DFT results

At the r2SCAN+SOC level, Sr2Mg5Si3 (No. 35) shows a density of states within about 0.4 eV of the Fermi energy of 0.245 states/eV per atom.

According to LAK, the neutral Sn_Se defect (site 2 of 2) in a sheet of Sn3S2Se4 (supercell size: 27 atoms, reference: pure elements) (remark: doubtful: it includes the strain energy of another functional's geometry) has a ΔEf of 1.52 eV.

At the MACE-MPA-0 (machine-learned potential) level, TaWS3Se (Pm) (remark: doubtful: it includes the strain energy of another functional's geometry) shows a heat of formation of -0.86 eV/atom.

According to HSE06 hybrid DFT, the (11-20) surface of Li2TiN2 (P-3m1) (9.1 Å film) has an average nearest-neighbor distance ⟨dNN⟩ of 1.942 angstrom, a height difference between the highest and lowest nuclei in the film of 8.082 angstrom and a shortest interatomic distance of 1.876 angstrom.

According to DFT (PBEsol), the (010) surface of Sc3NiZn2 (Cmmm) (13.7 Å film) has an E_vac − EF of 3.96 eV.

According to PET-OMat-S+D3(BJ) (machine-learned potential), the BaC2 (0 1 0) surface (No. 15) (thickness t = 7.1 Å) (remark: doubtful: the cells may differ in a second way, such as a distortion that only some of them made, so their differences needn't come from the stated change) has an E_surf of 0.73 J/m².

At the HSE06 hybrid DFT level, a film with its surfaces parallel to the (100) planes of YbRu2Si2 (about 8 Å thick, with iron in place of the outermost ruthenium) shows a calculated band gap of 0.00 eV.

According to r2SCAN+rVV10, the neutral V_Zn defect (site 2 of 2) in ordered Cd0.4Hg0.2Zn0.4S (No. 8) (30-atom host supercell) (remark: doubtful: the moment doesn't fit the electron count, so bands are partly filled on this k-mesh) has a calculated largest energy gap near the Fermi level of 1.406 eV and a calculated E_gap (HOMO-LUMO) of 0.000 eV.